formula	symmetry	method	result
YZnGe	P63/mmc	r2SCAN	mass density 6.22 g/cm^3; energy relative to competing phases 35 meV atom⁻¹; energy of cohesion 3.90 eV per atom; density of states at the Fermi level 0.44 per eV per atom
scheelite-type silver pertechnetate	-	r2SCAN	mass density 5.52 g/cm^3; energy relative to competing phases -154 meV atom⁻¹; energy of cohesion 4.64 eV per atom